Task: estimate the r2SCAN with spin–orbit coupling result for holes in Pb2PdCl6 (P21/c).
Answer: highest power factor over relaxation time (300 K) 7.7 ×10¹⁰ W/(m K² s), highest power factor over relaxation time (600 K) 11 ×10¹⁰ W/(m K² s) and highest power factor over relaxation time (900 K) 11 ×10¹⁰ W/(m K² s)

Q: What does r2SCAN with spin–orbit coupling give for holes in TiP2O6F2 (P-3m1)?
A: The highest power factor over relaxation time (300 K) is 9.7 ×10¹⁰ W/(m K² s), the highest power factor over relaxation time (600 K) is 18 ×10¹⁰ W/(m K² s) and the highest power factor over relaxation time (900 K) is 23 ×10¹⁰ W/(m K² s).

Task: estimate the r2SCAN with spin–orbit coupling result for electrons in RuMo2Se4 (P-1) (remark: The undoped crystal's own electrons and holes change the coefficient by 10 μV/K or more up to 10¹⁸ per cm³ at 600 K and up to 10¹⁹ at 900 K, and the second set's often at heavier doping and lower temperature too. Those values hang on the gap, and on giving electrons and holes the same relaxation time. r2SCAN usually makes a gap too narrow. HSE06 gives these bands a gap of 0.85 eV).
Answer: highest power factor over relaxation time (300 K) 7.3 ×10¹⁰ W/(m K² s), highest power factor over relaxation time (600 K) 18 ×10¹⁰ W/(m K² s) and highest power factor over relaxation time (900 K) 24 ×10¹⁰ W/(m K² s)

Q: What does HSE06 with spin–orbit coupling give for electrons in Ca2Ga2O5 (Ima2)?
A: The highest power factor over relaxation time (300 K) is 2.4 ×10¹⁰ W/(m K² s), the highest power factor over relaxation time (600 K) is 6.6 ×10¹⁰ W/(m K² s) and the highest power factor over relaxation time (900 K) is 12 ×10¹⁰ W/(m K² s).